Computed values

HSE gives AgTaO3 in C2/m a computed minimum direct band gap of 3.26 eV and a computed band gap in the presence of spin-orbit coupling of 3.21 eV.
HSE predicts that pyrochlore terbium titanate (remark: 4f levels left out) has a computed minimum direct band gap of 4.50 eV.
HSE predicts that Mg$_{2}$OSe in I-42d, No. 122 has a computed minimum direct band gap of 3.09 eV and a computed band gap in the presence of spin-orbit coupling of 2.70 eV.
HSE predicts that CaEr$_{2}$Te$_{4}$ in P2/m, No. 10 (remark: 4f levels left out) has a computed minimum direct band gap of 1.20 eV and a computed band gap in the presence of spin-orbit coupling of 0.89 eV.
HSE gives InGaSnO$_{5}$ in P2/m, No. 10 a computed minimum direct band gap of 3.29 eV, a volumetric mass density of 6.22 g cm⁻³ and an E$_{compound}$ − E$_{competing}$ phases of 9 meV per atom.
HSE predicts that InSiAs in Imm2, No. 44 has a computed minimum direct band gap of 1.24 eV and a computed band gap in the presence of spin-orbit coupling of 1.12 eV.
HSE gives Cu$_{2}$ZnSnTe$_{2}$Se$_{2}$ in C2, No. 5 a computed minimum direct band gap of 0.57 eV.
HSE gives Nb$_{3}$Sb$_{2}$Te$_{5}$ in I-43m, No. 217 a computed minimum direct band gap of 1.50 eV and a computed band gap in the presence of spin-orbit coupling of 1.17 eV.
HSE predicts that TlNbB$_{2}$O$_{6}$ in Pna2$_{1}$, No. 33 has a computed minimum direct band gap of 4.88 eV and a computed band gap in the presence of spin-orbit coupling of 4.69 eV.
r2SCAN+U predicts that Mn$_{6}$AuAs$_{7}$O$_{24}$ in P2$_{1}$/m, No. 11 has a computed minimum direct band gap of 1.41 eV and a computed band gap in the presence of spin-orbit coupling of 1.25 eV.
HSE gives SrHfN$_{2}$ in P4/nmm, No. 129 a computed minimum direct band gap of 2.60 eV.
HSE gives ordered AgGa$_{0.5}$Al$_{0.5}$Te$_{2}$ in I-4, No. 82 a computed minimum direct band gap of 1.64 eV and a computed band gap in the presence of spin-orbit coupling of 1.42 eV.
r²SCAN gives RbEr(SeO3)Cl2 in P21/c (remark: 4f levels left out) a computed minimum direct band gap of 5.00 eV.
HSE gives Tm2(CN2)3 in R-3c (remark: 4f levels left out) a computed minimum direct band gap of 5.48 eV and a computed band gap in the presence of spin-orbit coupling of 5.36 eV.
HSE gives K$_{2}$In$_{2}$Te$_{3}$ in C2/m, No. 12 a computed minimum direct band gap of 1.63 eV and a computed band gap in the presence of spin-orbit coupling of 1.51 eV.
r²SCAN predicts that Cu$_{2}$ZnSiSe$_{2}$S$_{2}$ in Pmn2$_{1}$, No. 31 has a computed minimum direct band gap of 1.44 eV.
HSE gives corundum-type gallium oxide a computed minimum direct band gap of 4.89 eV, a computed band gap in the presence of spin-orbit coupling of 4.64 eV, a volumetric mass density of 6.47 g cm⁻³ and an E$_{compound}$ − E$_{competing}$ phases of 29 meV per atom. Measurements on it find a smallest direct gap of 5.32 eV (corundum), a band gap of 5.1 eV (α, corundum) and a density of 6.46 g/cm³ (α).
HSE gives ordered Cd$_{0.5}$Zn$_{0.5}$GeP$_{2}$ in I-4, No. 82 a computed minimum direct band gap of 1.89 eV, a computed band gap in the presence of spin-orbit coupling of 1.85 eV, a volumetric mass density of 4.36 g cm⁻³ and an E$_{compound}$ − E$_{competing}$ phases of 10 meV per atom.
HSE gives CuCdGaS3 in Cm a computed minimum direct band gap of 1.46 eV.
HSE predicts that SrLaMgRuO6 in No. 7 has a computed minimum direct band gap of 2.74 eV and a computed band gap in the presence of spin-orbit coupling of 2.72 eV.
HSE gives Cu$_{2}$MgSiSe$_{2}$S$_{2}$ in C2, No. 5 a computed minimum direct band gap of 2.49 eV and a computed band gap in the presence of spin-orbit coupling of 2.46 eV.
HSE gives alpha-cesium molybdate in Pnma, No. 62 a computed minimum direct band gap of 6.30 eV, a computed band gap in the presence of spin-orbit coupling of 6.30 eV, a volumetric mass density of 4.19 g cm⁻³ and an E$_{compound}$ − E$_{competing}$ phases of -184 meV per atom. As measured, it has a density of 4.38 g/cm³ (orthorhombic, 298 K).
HSE gives Ba$_{2}$LaTaO$_{6}$ in C2/m, No. 12 a computed minimum direct band gap of 5.20 eV.
r2SCAN+U predicts that CeCrSbO6 in P-31c has a computed minimum direct band gap of 0.96 eV and a computed band gap in the presence of spin-orbit coupling of 0.88 eV.